Simulation summary

Ti7Nb3, (100) film, about 13 Å thick (on the ordered crystal's own axes) / GGA-PBEsol / unit-cell parameter a 4.593 Å / b 5.625 Å / mean distance to the closest neighbouring atom 2.643 Å / distance between the outermost atomic planes 11.37 Å
B3P2As (Pmm2, no. 25), Ge_B center (site 2 of 4), 1/12 substitution / HSE06 hybrid DFT (remark: doubtful: it includes the strain energy of another functional's geometry) / ΔE_sub 3.1 eV
CrMn2Ni (Fm-3m), Co substituting for Ni, 1 in 8 / BEEF-vdW (remark: doubtful) / N(E) within ~0.4 eV of EF 1.024 states/eV per atom / DOS spin polarization near EF -33.46 % / net spin magnetic moment per cell 34.36 μ_B / maximum local spin moment 2.547 μ_B
SrMgZn2F8 (Cmmm, no. 65), (100) surface plane, thickness t = 10.1 Å / rVV10 / calculated Eg^dir 3.463 eV
SnSeCNF (Pnma, no. 62) / r2SCAN+rVV10 (remark: doubtful) / direction-averaged hole mass mh (harmonic mean) 1.060 m_0
IrCo2Al3 (P4/mmm, no. 123), neutral Al_Co center, 24-atom simulation cell / HSE06 hybrid DFT / N(E) within ~0.4 eV of EF 0.190 states/eV per atom / DOS spin polarization near EF 10.85 % / net spin magnetic moment per cell 4.917 μ_B / maximum local spin moment 1.111 μ_B
Hf2Au3Cu, film with its surfaces parallel to the (110) planes, approx. thickness 7 Å, Pd instead of the outermost Au / GGA-PBEsol / N(E) within ~0.2 eV of EF 0.598 states/eV per atom
tetragonal Rh2CoSb, (100) surface plane, thickness t = 5.9 Å / r2SCAN meta-GGA / N(E) within ~0.2 eV of EF 0.835 states/eV per atom / DOS spin polarization near EF -15.02 % / maximum local spin moment 2.130 μ_B
Tl4C2Se5S (P1, no. 1) / GGA-PBEsol / volume 25 Å³/atom
RhNbO4 (P2/c), (001) surface, 5.1 Å film / HISS / valence band maximum below the vacuum level 7.5 eV
TaNb2WSe8 (Pmm2), neutral Se-on-Ta antisite, 48-atom cell, from the pure elements / rVV10 / formation enthalpy 3.1 eV
Sc2Pt3CuSi4 (P-4m2, no. 115), Ag_Pt center (12-fold site), 1/12 substitution / MACE-MPA-0 (machine-learned potential) / ΔE_sub 2.0 eV